DFT results

a single S adatom on monolayer h-BN by HSE06+D3(BJ)//r2SCAN+rVV10 (remark: not checked against measurements) -> energy change on adsorbing an isolated atom on the surface (negative if bound) -0.789 eV
rhombohedral LaAlO$_3$, Si$_\text{Al}$-H$_\text{i}$ complex, charge 0, C1 symmetry, local vibrational mode: the 2nd highest of 3 by RPBE at r2SCAN's lattice (remark: may depend on the cell's size and k-points) -> harmonic wavenumber 1317 1/cm
TiB$_2$ [No. 191], Sn$_\text{B}$, rich limits from the elemental reference phases or the onset of spontaneous vacancy formation, neglecting secondary compound phases by RPBE on r2SCAN geometries (remark: not checked against measurements; may not be converged with the cell's size) -> heat of solution of bulk tin at the Ti-rich limit 7.18 eV, heat of solution of bulk tin at the B-rich limit 8.73 eV
Ga-Zn-O in the amorphous phase (Ga:Zn at. ratio 1:2), O atom (bonded to 4 Zn; 3.87 Å from the defect) at an O vacancy with one H 2.1 Å away (charge +1; as H on metal; the missing O was bonded to 3 Ga; the metals nearest to the vacant site are Ga at 1.9 Å, Ga at 2.2 Å, Ga at 2.4 Å, Zn at 2.6 Å and Zn at 2.7 Å) by r²SCAN (remark: such values missed their lab check; a learned potential made the glass) -> C_Q (e²qQ/h) of ¹⁷O 1.13 MHz, η$_Q$ 0.75
Zn$_2$SnO$_4$ [No. 91], Cd$_\text{Zn}$, 4c Wyckoff site, 4 O neighbors, mean distance 1.99 Å by DD-RSH-CAM (remark: this charge state isn't settled) -> nearest-neighbour Cd–O distance, charge state +1 2.08 Å, displacement of Cd from the lattice site in charge state +1 0.25 Å, nearest-neighbour Cd–O distance, charge state 0 2.12 Å, displacement of Cd from the lattice site in charge state 0 0.02 Å
Mg_i in amorphous Ta$_{75}$Si$_{25}$, starting positions at the largest voids, after relaxation, mean over sites by r²SCAN (remark: a learned potential made the glass) -> q$_{Bader}$(Mg) at the lowest-barrier saddle point 1.49 e, Bader volume of Mg at the transition state of the easiest hop 5.2 Å^3, magnetic moment of Mg at the saddle point of the lowest-barrier hop 0 μ_B, minimum Mg–neighbour separation at the saddle point of the most facile hop 2.50 Å
reaction TiF4(g) + 1/2 H2(g) + NH3(g) → TiN(s) + 4 HF(g) by RPBE//rev-vdW-DF2 (remark: this method missed its lab check, putting depositions too far uphill) -> reaction energy (electronic) 3.46 eV, ΔG$_{rxn}$ (200 °C, each gas at 1 bar) 2.58 eV, ΔG$_{rxn}$ (300 °C, each gas at 1 bar) 2.41 eV, ΔG$_{rxn}$ (400 °C, each gas at 1 bar) 2.24 eV
CH$_3$CH(CH$_3$)NCHCHNC(CH$_2$)CH$_3$ surface species on a NiAl(100) slab with aluminum termination by detailed balance with unit sticking on RPBE//rev-vdW-DF2 (remark: the same calculation in rev-vdW-DF2 missed its lab check on binding energies) -> log10(k$_{des}$/s⁻¹) at 200 °C -8.3, log10(k$_{des}$/s⁻¹) at 300 °C -3.1, log10(k$_{des}$/s⁻¹) at 400 °C 0.5
CdS [No. 216], shear plane (111), shear direction [11-2], remaining stresses zero by r²SCAN -> minimum acoustic wave modulus ρv_min² (42% shear strain) 1.9 GPa
HfSiO4 [I41/amd], Ti on Hf's site next to a vacancy of Si, charge -1, spin 1/2, about C2v symmetry, nucleus: Ti with 6 O at 1.75 to 2.37 Å, part of the defect, 3.43 Å from the atom with the most spin by r2SCAN on HSE06 geometries (remark: transition-metal guests' couplings missed their lab check; in a test radical the isotropic part was over 25% off the all-electron value) -> A$_{iso}$(⁴⁷Ti) 0.07 MHz, A$_{dip}$(⁴⁷Ti) (A∥ = A$_{iso}$ + 2A_dip) -0.07 MHz
GaP, Mg$_\text{Ga}$-Si$_\text{Ga}$ complex, charge 0, atom: P with 1 Si at 2.24 Å, 2 Ga at 2.37 Å and 1 Mg at 2.50 Å, 2.2 Å from the defect by PBEsol ΔSCF on r2SCAN geometries (remark: such values missed their lab check, which had only other elements; one k-point can split like atoms by about 0.3 eV) -> P 2p BE shift vs. pristine crystal -0.06 eV
Ru [No. 194], substitutional-interstitial Mo-H pair (Mo on the Ru site), 96 atoms in the defect-free supercell by r²SCAN (remark: not checked against measurements) -> binding energy (most stable structure identified, positive for attraction and negative for repulsion) 0.046 eV
molybdenite (MoS$_2$) [No. 194], N$_\text{S}$-V$_\text{S}$ complex, 2H polytype, at the measured lattice, charge 0, Cs but nearly C3v symmetry, local vibrational mode: the 2nd highest of 3 by r²SCAN -> harmonic wavenumber 686 1/cm, harmonic vibrational frequency with the defect's ¹⁴N replaced by ¹⁵N 665 1/cm
ordered ZnSe$_{0.25}$S$_{0.75}$ [No. 215], Ti$_\text{Zn}$, ordered phase of the alloy by DD-RSH-CAM (remark: less sure for a partly filled d or f shell; this method missed its lab check) -> (2+/1+) defect level above the top of the valence band 0.61 eV, (2+/1+) defect level below the bottom of the conduction band 3.10 eV, (1+/0) defect level above the top of the valence band 2.02 eV, (1+/0) defect level below the bottom of the conduction band 1.69 eV
amorphous In-Ga-Zn-O (In:Ga:Zn = 1:4:1), O atom (bonded to 1 In and 2 Ga; 2.87 Å from the defect) at an O vacancy holding one H (charge -1; as H on metal; the missing O was bonded to 1 In, 2 Ga and 1 Zn; nearest metals Zn at 2.1 Å, In at 2.2 Å, Ga at 2.2 Å, Ga at 2.8 Å and Zn at 3.1 Å) by HSE06 on r2SCAN geometries (remark: such values missed their lab check; a learned potential made the glass; it may ionize in a larger cell; metals trap two of the electrons, and in HSE06 such forms are almost never as stable as charge +1) -> C_Q (e²qQ/h) of ¹⁷O 3.73 MHz
RuSi [No. 221], Na$_\text{Ru}$ by r²SCAN -> net Bader charge of sodium 0.74 e, Na site moment, m(Na) 0 μ_B, relaxation volume ΔV$_{rel}$ 5.2 Å^3, minimum Na-Si distance 2.59 Å, minimum Na-Ru distance 2.92 Å